DFT-PBEsol predicts that the (110) surface of Mn2FeNi (P4/mmm) (8.0 Å film) (remark: doubtful) has an average distance from each atom to its closest neighbor of 2.374 Å, a z_max − z_min of the slab's atomic positions of 6.264 Å and a minimum distance between any two atoms of 2.284 Å. PBE+D3(BJ) predicts that O substituting for N in MgNSe3 (R-3) (12.5% O) has a unit-cell parameter a of 5.940 Å, a c lattice constant of 19.51 Å, a mean distance between the dopant and its 3 nearest neighbours of 2.013 Å and a volumetric strain based on volume per atom of 0.742 %. DFT (LDA) predicts that O substituting for N in Ca2AuN (P21/m) (1 in 8) (remark: doubtful: it includes the strain energy of another functional's geometry) has a substitution energy of -4.5 eV. DFT-PBEsol predicts that S replacing N (site 6 of 8) in ordered Ge0.5Si2.5N4 (No. 6) (substitution level 1/24) (remark: doubtful) has a substitution energy of 4.7 eV.